Calculated properties

a collision-limit estimate on r²SCAN-D4//PBE0-D3(BJ) run on gas-phase reaction Y(iPr-amd)3 → Y(iPr-amd)2 + iPr-amd, iPr-amd: N,N'-diisopropylacetamidinato (remark: not checked against measurements; the functionals disagree widely) finished: log10 of an upper bound on the high-pressure rate constant in s⁻¹ (200 °C) = -29.8, log10 of an upper bound on the high-pressure rate constant in s⁻¹ (300 °C) = -20.7, log10 of an upper bound on the high-pressure rate constant in s⁻¹ (400 °C) = -14.4
a collision-limit estimate on r²SCAN-D4//PBE0-D3(BJ) run on gas-phase reaction InF3 → InF2 + F (remark: not checked against measurements) finished: log10 of an upper bound on the high-pressure rate constant in s⁻¹ (200 °C) = -28.8, log10 of an upper bound on the high-pressure rate constant in s⁻¹ (300 °C) = -20.7, log10 of an upper bound on the high-pressure rate constant in s⁻¹ (400 °C) = -15.1